Calculated properties

The etch step (*O)3Si(OH) + H2O(g) → (*O)2Si(OH)2 + *OH (H2O breaking the Si-O back bond, with a neighbouring group of the surface as the proton's relay) on α-cristobalite SiO2(101) with 4.9 single silanols per nm² (1.63 nm² cell) was studied in HSE06-D3(BJ)//r²SCAN+rVV10 with a CCSD(T) cluster correction (remark: r2SCAN+rVV10 missed its lab check on barriers; a higher saddle may lie on the way; a lower path may exist), where its activation barrier (from the adsorbed state) equals 2.61 eV, its transition-state energy (relative to the separated reactants) equals 1.93 eV and its reverse barrier equals 1.29 eV.
Ag_Mo in MoN in Pnma was studied in RPBE on r²SCAN geometries (remark: not checked against measurements; the perfect host can distort, which makes this less sure), where its solution energy (against bulk Ag and bulk Mo) equals 3.54 eV.